amorphous-phase InGaZnO4, O atom (bonded to 2 Ga and 1 Zn; 3.15 Å from the defect) at interstitial H (charge +1; as a hydroxyl; nearest metals Ga at 2.3 Å, Ga at 2.4 Å, Zn at 2.6 Å, Zn at 2.6 Å and Ga at 2.9 Å); HSE06 on r²SCAN geometries (remark: such values missed their lab check; a learned potential made the glass); NQCC C_Q for ¹⁷O: -5.93 MHz